InTi5N4 in P63/mmc | DFT (r2SCAN) (remark: the magnetic order is undecided) | net magnetization: 0.05 μB per atom
PtNiO$_{2}$ in Pmna, #53 | r2SCAN+U | net magnetization: 0.00 μB per atom
PbNi$_{2}$Dy$_{2}$ in P4/mbm, #127 | DFT (r2SCAN) | ρ(300 K) for 8 nm × 8 nm wire from r2SCAN: 22.1 micro-ohm cm
CsRu(CN)3 in P4bm | r2SCAN+rVV10 | enthalpy of formation: -0.25 eV atom⁻¹
Ti$_{4}$Mg$_{3}$N$_{7}$ in R3, #146, (3$\bar{2}$$\bar{1}$2) facet | DFT (r2SCAN) | E$_{surf}$: 1.24 J m⁻²
BOF (boron oxyfluoride) in Pca2$_{1}$, #29, gap: G0W0, wavelength: 308, thickness: 500 | DFT (r2SCAN) | calculated Kane energy at the minimum direct band gap: 0.18 eV
Mg4NiPt in I422 | DFT (r2SCAN) | bulk modulus B: 74 GPa
ZnWN2 in P3m1 | hybrid DFT (HSE06) | mean atomic volume: 10.5 Å^3/atom